[r2SCAN] Ba3PaTi2O9 (space group P-3m1): g(E_F) = 0.24 per eV per atom